| crystal | system | functional | remark | energy of the transition state with respect to the separated reactants [eV] | activation barrier relative to the adsorbed state [eV] | ΔETS, inhibited minus uninhibited surface, each at its best site [eV] |
|---|---|---|---|---|---|---|
| amorphous Al2O3 with 7.2 OH per nm² | reaction Ru(tmm)(CO)3 → Ru(tmm)(CO)2* + CO (Ru(tmm)(CO)3 = tricarbonyl(trimethylenemethane)ruthenium) at a full inhibitor layer of acetic acid (bound by AcOH + OH* → C2H3O2* + H2O; 5.4 per nm²), less one molecule per cell,, 1.11 nm² cell | HSE06-D3(BJ)//r2SCAN+rVV10 | not checked against measurements; from a constrained structure, not a true saddle; one patch of a glass that a learned potential made; the reference layer relaxed to a lower form; the slab has a lower form | 2.80 | 3.41 | 2.05 |